Calculated properties

formula	system	method	remark	magnitude of the negative IR difference peak per cell, as the intensity of one line of equal height [km/mol]
SiO$_2$(101) (α-cristobalite, 4.9 single silanols/nm²)	loss peak (mostly the O-H stretch of weakly hydrogen-bonded OH bonded to Si; the higher in wavenumber of 2 such) in the infrared difference spectrum (after less before, reacting groups only, field normal to the surface, 20 cm-1 line width) of the step Mo(CO)6 → Mo(CO)5* + CO, supercell cross-section 1.6 nm²	r²SCAN+rVV10	not checked against measurements; the product may have lower forms	9.1